## Ga substituting for Si near the interface of SiO2 on Si3N4, site with 1 N and 3 O neighbors in amorphous SiO2, 1.1 Å away from interface 2
HISS results
remark: one site in one model; shallow levels aren't counted
stable charge with the Fermi level at the VBM of amorphous Si3N4: 0.00 e
stable charge with the Fermi level at the CBM of amorphous Si3N4: -1 e